First-principles data

crystal, functional, remark, "adsorption energy at the step foot, relative to the free atom (negative = bound) [eV]"
individual Co adatom at the Al(111) B-step with triangular microfacets, RPBE, "the same calculation in r2SCAN+rVV10 missed its lab check on metal adatoms; the adatom is metastable, as it's lower once it enters or rearranges the surface", -4.281
isolated Cu adatom on Ir(111) at an A step (square microfacet), DFT (PBEsol), the same calculation in r2SCAN+rVV10 missed its lab check on metal adatoms, -4.574
Cu monomer at a close-packed step on Rh(100), DFT (PBEsol), the same calculation in r2SCAN+rVV10 missed its lab check on metal adatoms, -4.287
a single Au adatom at an A step (with a square microfacet) of Cu(111), DFT (PBEsol), the same calculation in r2SCAN+rVV10 missed its lab check on metal adatoms, -3.990
"single Ru adatom at a B step (with a triangular microfacet) of Ru(0001), with Co in every third edge site", r²SCAN+rVV10, this method missed its lab check on metal adatoms; the program warned about an electronic state; functionals disagree on its spin; the added element's arrangement is assumed, -5.804
a single Pt adatom at a B step (with a triangular microfacet) of Pt(111), RPBE, the same calculation in r2SCAN+rVV10 missed its lab check on metal adatoms; the program warned about an electronic state, -4.355
"Ni/Ni(111), single adatom at a B-type step", r²SCAN+rVV10, this method missed its lab check on metal adatoms, -4.336
isolated Mo adatom at an Si-alloyed close-packed step edge on Mo(110) (Si in alternate edge sites), DFT (PBEsol), "the same calculation in r2SCAN+rVV10 missed its lab check on metal adatoms; the adatom is metastable, as it's lower once it enters or rearranges the surface; the added element's arrangement is assumed", -6.332
a single Ir adatom at a B step (with a triangular microfacet) of Co(0001), RPBE, "the same calculation in r2SCAN+rVV10 missed its lab check on metal adatoms; the adatom is metastable, as it's lower once it enters or rearranges the surface", -5.858
one adsorbed Ag atom at a close-packed step edge of Ag(100), r²SCAN+rVV10, this method missed its lab check on metal adatoms, -2.916